Simulation summary

Formula & Symmetry & Method & Remark & E$_{mix}$ (ref. Ba$_2$CdIn and Ba$_2$NaIn, both Fm-3m) [meV per atom] \\
\hline
Ba$_6$NaCd$_2$In$_3$ & No. 71 & BEEF-vdW & doubtful: it includes the strain energy of another functional's geometry & -6.228 \\